We ran r2SCAN on tetragonal PtCu (#123) and found that its average DOS within approximately ±0.2 eV of the Fermi level is 0.928 states/eV per atom and its avg. Fermi velocity v_F is 4.101 10⁵ m/s.
When 1T-PdSe2 (P-3m1) (+2% uniaxial strain along [0001], other dimensions held) is calculated with rev-vdW-DF2, the average DOS within approximately ±0.2 eV of the Fermi level is 0.424 states/eV per atom, the avg. Fermi velocity v_F is 5.071 10⁵ m/s, the strain energy is 1.446 meV per atom and the uniaxial normal stress (compression negative) is 1.089 GPa.
When tetragonal Ag3ScSr2 (#123) is calculated with WC, the average DOS within approximately ±0.2 eV of the Fermi level is 0.786 states/eV per atom.
When TaAl3 (P63/mmc) is calculated with LDA (remark: doubtful), the average DOS within approximately ±0.2 eV of the Fermi level is 0.433 states/eV per atom.
When tetragonal IrTa2 (#139) is calculated with optPBE-vdW, the average DOS within approximately ±0.2 eV of the Fermi level is 0.852 states/eV per atom and the avg. Fermi velocity v_F is 5.045 10⁵ m/s.
We ran r²SCAN+rVV10 on trigonal WVSe2Te2 (#156) and found that its average DOS within approximately ±0.2 eV of the Fermi level is 0.119 states/eV per atom, its spin polarization ratio near the Fermi energy is 9.48 % and its largest atomic spin magnetic moment is 1.124 μ_B.
When cubic AlSrF6 (#225) (with the lattice vectors of CaAlF6) is calculated with WC, the average DOS within approximately ±0.2 eV of the Fermi level is 1.479 states/eV per atom.
When orthorhombic Ir5Re (#65) (+3% (001) biaxial strain) is calculated with WC, the average DOS within approximately ±0.2 eV of the Fermi level is 0.817 states/eV per atom.
When hexagonal InCuTi4N2 (#187) is calculated with r2SCAN, the average DOS within approximately ±0.2 eV of the Fermi level is 0.533 states/eV per atom.
When tetragonal Ag5Hf (#123) is calculated with HISS, the average DOS within approximately ±0.2 eV of the Fermi level is 0.447 states/eV per atom.
When L12 Rh3Ta is calculated with PBEsol, the average DOS within approximately ±0.2 eV of the Fermi level is 0.529 states/eV per atom and the avg. Fermi velocity v_F is 5.295 10⁵ m/s.
We ran LDA on tetragonal MoSbBi (#139) and found that its average DOS within approximately ±0.2 eV of the Fermi level is 0.575 states/eV per atom.
When tetragonal AlRhMo (#107) is calculated with HSEsol, the average DOS within approximately ±0.2 eV of the Fermi level is 0.434 states/eV per atom and the avg. Fermi velocity v_F is 3.536 10⁵ m/s.
When tetragonal MoNbN (#129) is calculated with AM05, the average DOS within approximately ±0.2 eV of the Fermi level is 0.301 states/eV per atom.
When fluorite-type Sn2Pt (#225) (-1.2% (110) biaxial strain) is calculated with PBEsol, the average DOS within approximately ±0.2 eV of the Fermi level is 0.345 states/eV per atom, the avg. Fermi velocity v_F is 8.675 10⁵ m/s, the strain energy is 2.740 meV per atom and the avg. in-plane stress (+ = tension) is -1.523 GPa.
We ran PBEsol on C2GeSi2 (R-3m) and found that its average DOS within approximately ±0.2 eV of the Fermi level is 0.254 states/eV per atom.
When orthorhombic Pt2TiSc (#51) is calculated with PBEsol, the average DOS within approximately ±0.2 eV of the Fermi level is 0.786 states/eV per atom.
We ran PBEsol on InGa2BSb3P (Cm) (on the lattice of InGa2BAs3P) and found that its average DOS within approximately ±0.2 eV of the Fermi level is 0.163 states/eV per atom.
We ran r2SCAN on hexagonal CuPtLa2P2 (#187) and found that its average DOS within approximately ±0.2 eV of the Fermi level is 0.697 states/eV per atom, its direction-averaged ω_p is 2.486 eV, its ω_p (basal plane) is 2.839 eV, its intraband plasma frequency ω_p (E ∥ c) is 1.557 eV, its direction-averaged resistivity scaling figure of merit (ρ_0λ) is 22.85 10⁻¹⁶ Ω m² and its (ρλ)_ab is 19.55 10⁻¹⁶ Ω m².
When Ti3AuN (Pm-3m) (+1% biaxial strain in the (001) plane) is calculated with HSE06, the average DOS within approximately ±0.2 eV of the Fermi level is 0.353 states/eV per atom, the spin polarization ratio near the Fermi energy is 28.36 %, the largest atomic spin magnetic moment is 0.439 μ_B, the strain energy is -14.13 meV per atom and the avg. in-plane stress (+ = tension) is 0.437 GPa.
When orthorhombic PdZr2Si2 (#71) is calculated with mBEEF, the average DOS within approximately ±0.2 eV of the Fermi level is 0.575 states/eV per atom.
When Ca3Ag2Ga (Cmmm) is calculated with WC, the average DOS within approximately ±0.2 eV of the Fermi level is 0.552 states/eV per atom.
When trigonal Zn2PtY3 (#164) is calculated with r2SCAN, the average DOS within approximately ±0.2 eV of the Fermi level is 0.549 states/eV per atom, the direction-averaged ω_p is 3.937 eV, the ω_p (basal plane) is 4.085 eV, the intraband plasma frequency ω_p (E ∥ c) is 3.622 eV, the direction-averaged resistivity scaling figure of merit (ρ_0λ) is 16.81 10⁻¹⁶ Ω m² and the (ρλ)_ab is 15.87 10⁻¹⁶ Ω m².
When RbGaH (R-3m) (on the lattice of KGaH) is calculated with OFR2, the average DOS within approximately ±0.2 eV of the Fermi level is 0.043 states/eV per atom.